First-principles data

We ran r²SCAN on a complex of Ba replacing Hf and interstitial Cu in m-HfO2 (q = -3) (remark: such values missed their lab check, which had only other elements) and found that its initial-state Hf 4f BE shift vs. pristine bulk (one atom at 2.7 Å from the defect center, lower-valued of 2 distinct environments there) is -0.90 eV, its initial-state Hf 4f core-level binding energy shift relative to the pristine crystal for an atom 2.7 Å from the defect center (higher value of 2 inequivalent site types at that distance) is -0.70 eV, its Hf 4f E_B(defective) − E_B(pristine) in the initial-state picture for an atom 2.9 Å from the defect centre is -0.92 eV and its Hf 4f E_B(defective) − E_B(pristine) in the initial-state picture for an atom 3.9 Å from the defect centre is -0.91 eV.